Computed values

Calculations on tetragonal Rb₃Mn₂Br₇ [I4/mmm] with r2SCAN+U yield a largest atomic moment of 4.52 μB, a magnetisation of 0.00 T and a lead of parallel spins over the best other order of -27 meV per magnetic atom. With r2SCAN+U, we obtain for orthorhombic Ca₂MnO₃ [Fddd] a largest atomic moment of 4.33 μB, a magnetisation of 0.00 T and a lead of parallel spins over the best other order of -5 meV per magnetic atom. Calculations on Ba2Ni3N2 [Cmce] with r2SCAN meta-GGA yield a largest atomic moment of 0.39 μB, a magnetisation of 0.10 T, a size of the spin polarisation at Fermi level of 2 % and a lead of parallel spins over the best other order of 0.0 meV per magnetic atom. With r2SCAN meta-GGA, we obtain for NaThCoH6 [F-43m] a largest atomic moment of 1.35 μB, a magnetisation of 0.00 T and a lead of parallel spins over the best other order of -87 meV per magnetic atom. With r2SCAN meta-GGA, we obtain for K2NiCl2F2 [I4/mmm] a largest atomic moment of 1.67 μB, a magnetisation of 0.00 T and a lead of parallel spins over the best other order of -66 meV per magnetic atom. With r2SCAN meta-GGA, we obtain for tetragonal Li₄EuYbSn₂ [P4/mmm] a largest atomic moment of 6.88 μB, a magnetisation of 0.00 T, a size of the spin polarisation at Fermi level of 0.0 % and a lead of parallel spins over the best other order of 0.0 meV per magnetic atom. With r2SCAN meta-GGA, we obtain for monoclinic AgFe₃Se₅ [Pc] a largest atomic moment of 3.32 μB, a magnetisation of 0.00 T and a lead of parallel spins over the best other order of -401 meV per magnetic atom. Calculations on Mn7O12 [P-1] with r2SCAN+U yield a largest atomic moment of 4.10 μB, a magnetisation of 1.41 T and a lead of parallel spins over the best other order of 1.4 meV per magnetic atom. Calculations on orthorhombic LiMn₂Zn₂P₃ [Imm2] with r2SCAN+rVV10 yield a largest atomic moment of 3.72 μB, a magnetisation of 0.00 T and a lead of parallel spins over the best other order of -513 meV per magnetic atom. With r2SCAN meta-GGA, we obtain for orthorhombic CeZn₆Al₃ [Cmcm] (remark: the magnetic order is undecided) a largest atomic moment of 0.91 μB, a magnetisation of 0.00 T, a size of the spin polarisation at Fermi level of 0.0 % and a lead of parallel spins over the best other order of -1 meV per magnetic atom. Calculations on CsCrI3 [P63/mmc] with r2SCAN meta-GGA yield a largest atomic moment of 3.81 μB, a magnetisation of 0.24 T, a size of the spin polarisation at Fermi level of 100 % and a lead of parallel spins over the best other order of 8 meV per magnetic atom. Experiment gives CsCrI3 (β, Pbcn) an ordered moment of 3.16 μB (for Cr, 1.2 K, neutron diffraction). With r2SCAN+U, we obtain for monoclinic Ni₃O₄ [C2/m] a largest atomic moment of 1.39 μB, a magnetisation of 0.68 T, a size of the spin polarisation at Fermi level of 100 % and a lead of parallel spins over the best other order of 23 meV per magnetic atom. With r2SCAN meta-GGA, we obtain for rhombohedral Ni₃Fe₂TcO₈ [R-3m] a largest atomic moment of 3.52 μB and a magnetisation of 0.08 T. With DFT (PBE), we obtain for CeMg3Al5 [Imma] a largest atomic moment of 0.47 μB, a magnetisation of 0.00 T, a size of the spin polarisation at Fermi level of 0.0 % and a lead of parallel spins over the best other order of -1 meV per magnetic atom. With r2SCAN meta-GGA, we obtain for NiRh2O4 [Imma] a largest atomic moment of 1.52 μB, a magnetisation of 0.00 T and a lead of parallel spins over the best other order of -9 meV per magnetic atom. Calculations on tetragonal Tl₂VO₃ [I4mm] with r2SCAN+rVV10 yield a largest atomic moment of 0.66 μB, a magnetisation of 0.00 T and a lead of parallel spins over the best other order of -7.3 meV per magnetic atom. With r2SCAN meta-GGA, we obtain for orthorhombic U₂BeN [Cmcm] (remark: the magnetic order is undecided) a largest atomic moment of 1.77 μB, a magnetisation of 0.00 T, a size of the spin polarisation at Fermi level of 0.0 % and a lead of parallel spins over the best other order of -1 meV per magnetic atom. With r2SCAN meta-GGA, we obtain for cubic ThMnNi₄ [F-43m] a largest atomic moment of 4.12 μB, a magnetisation of 0.70 T, a size of the spin polarisation at Fermi level of 37 % and a lead of parallel spins over the best other order of 85 meV per magnetic atom. With r2SCAN meta-GGA, we obtain for monoclinic AgNi₂F₆ [P2₁/c] a largest atomic moment of 1.68 μB, a magnetisation of 0.00 T and a lead of parallel spins over the best other order of -28 meV per magnetic atom. Calculations on tetragonal Sr₂MnReO₆ [I4/mmm] with r2SCAN meta-GGA yield a largest atomic moment of 3.16 μB, a size of the spin polarisation at Fermi level of 76 % and a lead of parallel spins over the best other order of 50 meV per magnetic atom. Calculations on monoclinic V₂F₅ [P2₁/c] with r2SCAN+U yield a largest atomic moment of 2.09 μB, a magnetisation of 0.69 T and a lead of parallel spins over the best other order of 1.4 meV per magnetic atom. With r2SCAN+U, we obtain for rhombohedral KPbFe₂O₃F₃ [R32] a largest atomic moment of 3.80 μB, a magnetisation of 0.00 T and a lead of parallel spins over the best other order of -282 meV per magnetic atom. With r2SCAN+U, we obtain for monoclinic BeMnAl₂O₆ [P2₁] a largest atomic moment of 2.51 μB, a magnetisation of 0.00 T and a lead of parallel spins over the best other order of -7 meV per magnetic atom. Calculations on Na2CoF6 [P21/c] with r2SCAN+U (remark: the magnetic order is undecided) yield a largest atomic moment of 0.90 μB, a magnetisation of 0.10 T and a lead of parallel spins over the best other order of 0.0 meV per magnetic atom. Calculations on cubic Cr₃GeC [Pm-3m] with r2SCAN meta-GGA yield a largest atomic moment of 2.35 μB, a magnetisation of 0.00 T, a size of the spin polarisation at Fermi level of 0.0 % and a lead of parallel spins over the best other order of -54 meV per magnetic atom. Calculations on hexagonal ScIr₃B₂ [P6/mmm] with DFT (PBE) yield a largest atomic moment of 0.23 μB, a magnetisation of 0.05 T, a size of the spin polarisation at Fermi level of 23 % and a lead of parallel spins over the best other order of 8 meV per magnetic atom. Calculations on orthorhombic VWO₄ [P2₁2₁2] with r2SCAN meta-GGA yield a largest atomic moment of 1.64 μB, a magnetisation of 0.00 T, a size of the spin polarisation at Fermi level of 0.0 % and a lead of parallel spins over the best other order of -21 meV per magnetic atom. Calculations on orthorhombic Ti₂O₃ [Immm] with r2SCAN+U+rVV10 yield a largest atomic moment of 0.63 μB and a magnetisation of 0.00 T. Calculations on BaCrAlP2 [P42/mmc] with r2SCAN meta-GGA yield a largest atomic moment of 3.18 μB, a magnetisation of 0.00 T and a lead of parallel spins over the best other order of -271 meV per magnetic atom. With r2SCAN meta-GGA, we obtain for tetragonal Mn₂Fe₂NiIr₃ [P4mm] a largest atomic moment of 3.77 μB, a magnetisation of 0.03 T, a size of the spin polarisation at Fermi level of 28 % and a lead of parallel spins over the best other order of -29 meV per magnetic atom. With r2SCAN meta-GGA, we obtain for orthorhombic EuOS [Cmce] (remark: the magnetic order is undecided) a largest atomic moment of 6.08 μB, a magnetisation of 1.33 T, a size of the spin polarisation at Fermi level of 91 % and a lead of parallel spins over the best other order of 3 meV per magnetic atom. With r2SCAN+rVV10, we obtain for Sr2CoMoO6 [R-3] a largest atomic moment of 2.58 μB and a magnetisation of 0.00 T.